r²SCAN gives InMn2Na3Se6 (space group C2/m, No. 12) a Mn–Se nearest-neighbor distance of 2.63 Å, an In–Se nearest-neighbor distance of 2.74 Å and a Na–Se nearest-neighbor distance of 2.93 Å.
r²SCAN+U gives EuMoP2O8 (space group P-1, No. 2) a P–O nearest-neighbor distance of 1.51 Å, a Mo–O nearest-neighbor distance of 2.02 Å and a Eu–O nearest-neighbor distance of 2.45 Å.